First-principles data

Crystal & Symmetry & Theory & V/N [A^3/atom] \\
\hline
CsBrCl2 & Pa-3 & DFT-r2SCAN & 39.0 \\